Fr2PbO2 in P-1 by DFT-r2SCAN => V/N 30.7 A^3/atom
tetragonal BiW$_{2}$O$_{7}$ in I4/mmm by r2SCAN+rVV10 => V/N 12.0 A^3/atom
orthorhombic ThMnNi$_{4}$ in Cmmm by DFT-r2SCAN => V/N 14.5 A^3/atom
Na2CdTe2 in Cmc21 by r2SCAN+rVV10 => V/N 29.5 A^3/atom